Calculated properties

compound, symmetry, system, functional, energy relative to the unstrained cell [meV/atom], shear stress [GPa]
anatase titanium(IV) oxide, "I4₁/amd, #141", +0.75% shear strain between [001] and [110], Buckingham (force field), 0.057, 0.250